## rhombohedral Sc2AsTe (R-3m)
r2SCAN meta-GGA results
interband ε2 (3 eV): 8.8
interband ε2 (5 eV): 9.6

## tetragonal HfTiAuIn (P4mm)
r2SCAN meta-GGA results
interband ε2 (3 eV): 11
interband ε2 (5 eV): 11

## rhombohedral SrCa2Zn2Ga2 (R-3m)
r2SCAN meta-GGA results
interband ε2 (0.5 eV): 23
interband ε2 (0.75 eV): 19
interband ε2 (1 eV): 13
interband ε2 (1.25 eV): 19
interband ε2 (1.5 eV): 26
interband ε2 (2 eV): 23

## Y2IrPd (Fm-3m)
r2SCAN meta-GGA results
interband ε2 (3 eV): 7.2
interband ε2 (5 eV): 13

## orthorhombic UMnAl2 (Cmcm)
r2SCAN meta-GGA results
interband ε2 (0.5 eV): 39
interband ε2 (0.75 eV): 28
interband ε2 (1 eV): 21
interband ε2 (1.25 eV): 23
interband ε2 (1.5 eV): 23
interband ε2 (2 eV): 24

## orthorhombic YNi5P2 (Immm)
r2SCAN meta-GGA results
interband ε2 (3 eV): 8.5
interband ε2 (5 eV): 6.3

## HoMo6S8 (R-3)
r2SCAN meta-GGA results
interband ε2 (0.5 eV): 7.7
interband ε2 (0.75 eV): 3.1
interband ε2 (1 eV): 2.1
interband ε2 (1.25 eV): 1.7
interband ε2 (1.5 eV): 4.5
interband ε2 (2 eV): 15

## orthorhombic Pd3Ag4Au4 (Amm2)
r2SCAN meta-GGA results
interband ε2 (3 eV): 9.3
interband ε2 (5 eV): 4.7